At the r2SCAN meta-GGA level, Gd2CdSe4 (Fd-3m) shows a ΔEf of -1.74 eV atom⁻¹.
At the r²SCAN+D4 level, W₂TeSeS₂ (No. 31) shows a mass per unit volume of 8.58 g/cm3 and a decomposition energy ΔEd (compound minus competing phases) of 44 meV/atom.
According to DFT (PBE), Cs₄CoO₄ (No. 121) has an energy of the lowest non-ferromagnetic order relative to the ferromagnetic state of -6 meV per magnetic atom.
At the r²SCANh level, LaBiO₂Cl₂ (No. 129) shows a theoretical energy gap of 3.81 eV.
According to PBE+U, CrO (No. 131) has a volume per atom of 12.3 A^3/atom.
At the diffusion Monte Carlo on cohesion (with LDA's fixed nodes) level, 1T-Sc2CCl2 (P-3m1) shows an atomisation energy per atom calculated with diffusion QMC of 5.42 eV atom⁻¹.
According to r²SCAN+U, CuCoMnF₆ (No. 102) has a ΔEf of -2.37 eV atom⁻¹.
According to r²SCAN+U+rVV10, Al2VO3(OH)3 (Pnma) has a ΔEf of -2.38 eV atom⁻¹.
According to HSE06 hybrid DFT, HP-Bi2O3 (P31c) has a theoretical energy gap of 2.63 eV. In the lab, Bi2O3 (α) shows a band gap of 2.85 eV (indirect).
According to r2SCAN meta-GGA, GdIrSnH₂ (No. 194) has a compression modulus of 111 GPa.
At the r2SCAN meta-GGA level, perovskite-type DyRh₃B shows a ΔEf of -0.86 eV atom⁻¹.
At the r2SCAN meta-GGA level, MnOsSi₂ (No. 225) shows a volume per atom of 11.8 A^3/atom.